Simulation summary

| formula | space group | system | method | remark | result |
|---|---|---|---|---|---|
| Cu2ZnSnSe2Te2 | Fmm2 | - | PBEsol | - | ΔEf -0.25 eV/atom |
| rhombohedral LiIrAs₂O₆ | R3 | - | HSE06 | doubtful: it relaxed to a cell whose proportions differ from the given one's by over 8% | cell volume per atom 13.0 Å^3/atom |
| orthorhombic SeOF₂ | Pca2₁ | at 8 GPa | GW (G₀W₀@r2SCAN) | - | computed bandgap 5.67 eV |
| LiZrPtGa | F-43m | +4.5% biaxial strain in the (001) plane | PBEsol | - | energy relative to the unstrained structure 32.17 meV/atom; mean in-plane stress σ∥ (positive = tensile) 7.381 GPa |